DFT results

| Crystal | Space group | System | Method | Remark | Result | measured |
|---|---|---|---|---|---|---|
| orthorhombic AlB2N3 | Cmc21 | - | LDA | - | theoretical band gap 4.81 eV | - |
| (11-20)-oriented hexagonal LiCoO2 surface | P63mc | 5.7 Å film | revTPSS | - | theoretical min. direct gap 0.350 eV | - |
| (10-10)-oriented rhombohedral Zr2CO surface | R-3m | 3.8 Å film | LDA | - | electron work function 3.60 eV | - |
| orthorhombic ordered Sn0.25Si0.75 | Pmma | - | r2SCAN | doubtful: it includes the strain energy of another functional's geometry | formation enthalpy 0.12 eV atom⁻¹ | - |
| Mo2ReS5Se | Cm | sheet, 2 layers | PBE+D3(BJ) | - | mean distance to the closest neighbouring atom 2.396 Å; z_max − z_min of the atomic positions 9.326 Å; mean interlayer d-spacing 6.058 Å | - |
| orthorhombic TaMo5 | Cmmm | - | EAM (force field) | - | volume per atom 15.9 A^3/atom | - |
| monoclinic HfZr4C2N3 | Cm | - | r2SCAN+rVV10 | - | near-Fermi-level density of states (DOS, window half-width ≈ 0.4 eV) 0.242 states/eV per atom | - |
| 2H-SnS2 | P-3m1 | nanosheet, 3 layers | HSE06@PBE | - | theoretical band gap 2.24 eV | SnS2 (P-3m1): band gap 2.27 eV (monolayer) |
| calcite-type CrBO3 | - | - | PBEsol | - | highest spin moment of any atom 2.407 Bohr magnetons | - |
| tetragonal AuBr | P42/ncm | nanosheet, 3 layers | PET-OMAD-S+D3(BJ) (machine-learned potential) | - | cleavage energy E_cl 0.50 J/m^2 | - |
| (110)-oriented cubic YHg surface | Pm-3m | 10.4 Å film | SevenNet-0 (machine-learned potential) | - | surface energy γ 0.62 J/m^2 | - |
| hexagonal ordered GaSe0.5S0.5 | P63mc | nanosheet, 2 layers | HSE06@PBE | doubtful | E_vac − E_CBM 3.35 eV | - |
| Au3CuIn2 | P4mm | (110) surface, 10.0 Å film | PBEsol | - | surface energy γ 0.58 J/m^2 | - |
| Cd2SSe | Pmn21 | (100) surface, 8.3 Å film | PBE | doubtful: it includes the strain energy of another functional's geometry | surface energy γ 0.25 J/m^2 | - |
| (10-11)-oriented rhombohedral Mo2N surface | R-3m | 4.9 Å film | PBEsol | - | electron work function 4.28 eV | Mo2N (phase not stated): work function 5.33 eV |
| La3Sc | Imm2 | - | AM05 | doubtful: it includes the strain energy of another functional's geometry | formation enthalpy 0.07 eV atom⁻¹ | - |